Computed values

BiSbTe₃ (P2/m, #10), Wᵢ, ordered alloy | r²SCAN+rVV10 | distance from the W atom to its nearest neighbour, Te (charge +3) 2.78 Å | distance from the W atom to its nearest neighbour, Sb (charge +2) 2.75 Å | distance from the W atom to its nearest neighbour, Te (charge 0) 2.44 Å